Computed values

Calculations on the aqueous equilibrium [GaF5(H2O)]²⁻ + F⁻ ⇌ [GaF6]³⁻ + H2O with PBE0-D3(BJ)/SMD//B3LYP-D4 with 12 explicit outer waters (remark: the same calculation in ωB97M-V/SMD missed its lab check; the method's mean absolute error on like measurements is 2.2 log units) yield a log10 of the association constant at 25 °C of -0.5.

Calculations on the solution-phase equilibrium C2H4NO2⁻ + [Pb(H2O)6]²⁺ ⇌ [Pb(C2H4NO2)(H2O)3]⁺ + 3 H2O (solvent: water) (ligand, in any protonation state: glycinate) with DLPNO-CCSD(T)/CBS//B3LYP-D4 plus ωB97M-V/SMD solvation with no outer waters (remark: the same calculation in ωB97M-V/SMD missed its lab check; the method's mean absolute error on like measurements is 9.5 log units) yield a log10 of the association constant at 25 °C of 14.3.